DFT results

V at the (112̄1)[11̄00] symmetric tilt grain boundary of hcp Ru, solute coverage of one atom per 0.84 nm² by r2SCAN (remark: this method missed its lab check) => segregation energy from a substitutional site in bulk Ru (negative if bound) (most stable site) -0.33 eV